LiMgCl2Br(010) surface [P2_1/m, #11], 5.6 Å film by r2SCAN meta-GGA -> surface formation energy 0.3 J/m^2
Co3Pd(100) surface [I4/mmm, #139], 7.2 Å film by DFT-LDA (remark: doubtful: it includes the strain energy of another functional's geometry) -> surface formation energy 2.8 J/m^2
FeCoPt(11-20) surface [P-6m2, #187], 6.1 Å film by AM05 (remark: doubtful: it includes the strain energy of another functional's geometry) -> surface formation energy 2.4 J/m^2
MgCuP(11-20) surface [P6_3mc, #186], 11.8 Å film by r2SCAN+D3(BJ)-ATM (remark: doubtful: the cells may differ in a second way, such as a distortion that only some of them made, so their differences needn't come from the stated change) -> surface formation energy 1.1 J/m^2
Ag6Al [I4/mmm], (101) surface, 8.7 Å film by DFT-LDA (remark: doubtful: it includes the strain energy of another functional's geometry) -> surface formation energy 1.3 J/m^2
Co2Cu2Al [I4/mmm], (001) surface, 14.2 Å film by BEEF-vdW (remark: doubtful: it includes the strain energy of another functional's geometry) -> surface formation energy 1.5 J/m^2
Ca2MgSbBi [Cmc21], (010) surface, 8.7 Å film by N12-SX (remark: doubtful: it includes the strain energy of another functional's geometry) -> surface formation energy 0.6 J/m^2
Ti6TaCo5 [Immm], (001) surface, 6.3 Å film by r2SCAN meta-GGA (remark: doubtful) -> surface formation energy 2.3 J/m^2
Zr2RuGe2 [P4/mbm], (100) surface, 9.7 Å film by PET-MAD-S 1.6 (machine-learned potential) -> surface formation energy 2.1 J/m^2
Lu2Si2O7(010) surface [P2_1/c, #14], 15.9 Å film by vdW-DF2 (remark: doubtful: it includes the strain energy of another functional's geometry) -> surface formation energy 1.1 J/m^2
Ga2AlPAs2 [Imm2], (010) surface, 11.9 Å film by DFT (PBEsol) -> surface formation energy 0.7 J/m^2
NiAlNO(101) surface [P4/nmm, #129], 6.3 Å film by r2SCAN meta-GGA -> surface formation energy 0.8 J/m^2
TaCo2NiSi5 [P3m1], (11-20) surface, 5.7 Å film by r2SCAN meta-GGA (remark: doubtful: it includes the strain energy of another functional's geometry) -> surface formation energy 2.1 J/m^2
BaMn2Ge2(100) surface [I4/mmm, #139], 8.1 Å film by PET-OMat-S (machine-learned potential) -> surface formation energy 0.8 J/m^2
BaCaAs2 [P-6m2], (11-20) surface, 9.4 Å film by DFT-LDA (remark: doubtful: it includes the strain energy of another functional's geometry) -> surface formation energy 0.8 J/m^2
NbVSb4(010) surface [Cm, #8], 5.4 Å film by HSE06 hybrid DFT (remark: doubtful: it includes the strain energy of another functional's geometry) -> surface formation energy 1.2 J/m^2
Rb2WF4Cl2(010) surface [C2/m, #12], 12.3 Å film by r2SCAN+SOC (remark: doubtful: it includes the strain energy of another functional's geometry) -> surface formation energy 0.3 J/m^2
Y4Co4Ga [C2/m], (010) surface, 8.0 Å film by r2SCAN meta-GGA -> surface formation energy 1.4 J/m^2
rock-salt CrN(001) surface [Fm-3m, #225], 6.1 Å film by r2SCAN meta-GGA (remark: not the ground state) -> surface formation energy 1.6 J/m^2
Sr3Zn2Sn2(100) surface [Immm, #71], 11.4 Å film by PET-OMat-S (machine-learned potential) -> surface formation energy 0.7 J/m^2
VRh5 [Cmmm], (010) surface, 11.2 Å film by LDA (VWN) (remark: doubtful: it includes the strain energy of another functional's geometry) -> surface formation energy 2.7 J/m^2
TiPt2Zn2(001) surface [C2/m, #12], 4.4 Å film by HSE06 hybrid DFT (remark: doubtful: it includes the strain energy of another functional's geometry) -> surface formation energy 1.4 J/m^2
Ti6Ta2Mo(0001) surface [P-3, #147], 8.4 Å film by EAM (force field) (remark: doubtful) -> surface formation energy 1.9 J/m^2
TaPt5(100) surface [C2/m, #12], 12.6 Å film by SevenNet-0 (machine-learned potential) -> surface formation energy 1.4 J/m^2
beta-RbSiH3(100) surface, 13.8 Å film by DFT-LDA (remark: doubtful: it includes the strain energy of another functional's geometry) -> surface formation energy 0.2 J/m^2
Pt2Pd3Zn2(100) surface [C2/m, #12], 4.4 Å film by MACE-MPA-0 (machine-learned potential) -> surface formation energy 1.5 J/m^2
MgZrCo(001) surface [Cmcm, #63], 11.9 Å film by BEEF-vdW (remark: doubtful: it includes the strain energy of another functional's geometry) -> surface formation energy 1.6 J/m^2
Cs2CdGeTe4(100) surface [I-42m, #121], 13.5 Å film by HISS+SOC (remark: doubtful: it includes the strain energy of another functional's geometry) -> surface formation energy 0.2 J/m^2
Mg2PtSn(0001) surface [P6_3/mmc, #194], 4.2 Å film by PET-MAD-S 1.6 (machine-learned potential) -> surface formation energy 1.0 J/m^2
IrCo3Ni(11-20) surface [R3m, #160], 3.8 Å film by r2SCAN meta-GGA -> surface formation energy 2.5 J/m^2
ZrSi2O6(001) surface [C2/c, #15], 5.1 Å film by r2SCAN meta-GGA -> surface formation energy 1.7 J/m^2
BaIrAs2(100) surface [Cmcm, #63], 11.5 Å film by vdW-DF2 (remark: doubtful: it includes the strain energy of another functional's geometry) -> surface formation energy 0.8 J/m^2